We ran PBEsol on a neutral carbon interstitial (C_i) in Ti4Nb3N7 (titanium niobium nitride) in C2/m (calculated in a cell of 42 atoms) and found that its density of states within about 0.4 eV of the Fermi level is 0.379 states/eV per atom.

We ran mBEEF on intermetallic Pd7Al in Fm-3m and found that its density of states within about 0.4 eV of the Fermi level is 1.102 states/eV per atom.

When a neutral Pt vacancy (4-fold site) in Y2Pt3CuGe4 in P-4m2 (30-atom cell) is calculated with r2SCAN, the density of states within about 0.4 eV of the Fermi level is 0.401 states/eV per atom.

When Nb3ZrCN3 in P3m1 is calculated with PBEsol, the density of states within about 0.4 eV of the Fermi level is 0.374 states/eV per atom.